Sc3RhO6 in R-3, (01-12) surface, on: cation / r²SCAN / Ead of CO on a metal(loid) cation -2.01 eV
SrNi₄O₈(0001) slab in R3̄m, rhombohedral, on: cation / r²SCAN / Ead of CO on a metal(loid) cation -0.40 eV